With rev-vdW-DF2//r²SCAN+rVV10, we obtain for the reaction Ru(EtCp)2 → Ru(EtCp)* + EtCp* (Ru(EtCp)2 = bis(ethylcyclopentadienyl)ruthenium) at a full inhibitor layer of aniline (bound by aniline → C6H6N* + ½ H2; 2.0 per nm²), less one molecule per cell, on bare (0001) face of cobalt (1.47 nm² supercell) (remark: not checked against measurements) a reaction energy from the separated reactants to the adsorbed products of -1.48 eV.
Calculations on the surface reaction Mo(NH)I(ads) + H(ads) → Mo(NH)(ads) + HI(ads) on Mo/N-terminated β-Mo2N(001) with rev-vdW-DF2 (remark: this method puts whole depositions too far uphill; the program warned about an electronic state) yield an energy of reaction with all species adsorbed separately of 2.62 eV.